Simulation summary

crystal & space group & system & theory & remark & electron band mass [m0] \\
\hline
AgCuMg$_2$K$_2$Se$_4$ & P$\bar{1}$ & - & r2SCAN & - & 0.47 \\
Ag$_3$CuY$_4$Se$_8$ & P3m1 & - & PBEsol & - & 0.60 \\
InCdRbCl$_6$ & P312 & - & N12 & - & 0.77 \\
Mo$_3$S$_3$SeTe$_2$ & Cm & sheet, 2-layer slab & r2SCAN+D3(BJ) & doubtful & 0.52 \\
NbBiBa$_2$O$_6$ & C2/m & - & LDA & doubtful & 0.48 \\
Pb$_6$Ca$_4$As$_6$O$_{24}$BrCl & P$\bar{3}$ & - & HSE06 & - & 0.93 \\
Al$_2$Ga$_3$B$_3$P$_8$ & P222 & - & r2SCAN & - & 0.38 \\
Bi$_2$Li$_3$Na$_2$Cs & P3m1 & - & TASK & - & 0.21 \\
AlGaInAs$_3$ & P3m1 & - & SCAN & - & 0.04 \\
LaLiO$_2$ & P4/nmm & - & HSE06 & - & 0.58 \\
ZnNiY$_2$O$_6$ & R$\bar{3}$ & - & vdW-DF2 & - & 2.39 \\
CaSrSb & I4/mmm & - & TASK & - & 0.75 \\
InScY$_2$N$_4$ & Pmm2 & - & vdW-DF3-opt2 & - & 0.26 \\
Sc3InGaN5 & Imm2 & - & MS0 & - & 0.36 \\
RbNbO3 & R3m & - & MVS & - & 1.40 \\
Mn$_2$CdBr$_6$ & P$\bar{3}$1m & sheet, 2-layer slab & BEEF-vdW & - & 1.75 \\
SnHfS$_4$ & C2/c & sheet, 2-layer slab & r2SCAN+D3(BJ) & - & 0.45 \\
InK$_3$Br$_4$ & I4/mmm & - & r2SCAN-L & - & 0.44 \\
CdCl2-type nickel dioxide & - & sheet, 4-layer slab & rVV10 & - & 0.87 \\
AlCl3 & R-3 & - & HSE06+D3 & - & 1.27 \\
ordered Si$_{0.5}$Ge$_{0.5}$C & Cm & - & r2SCAN & - & 0.46 \\
GaCsSe$_2$ & C2/c & - & PBEsol & doubtful & 0.62 \\
La2GeI2 & R-3m & sheet, 3 layers & r2SCAN+D3(BJ)-ATM & - & 0.31 \\
Au$_3$AgCa$_2$Si$_2$S$_8$ & P2 & - & r2SCAN & - & 0.31 \\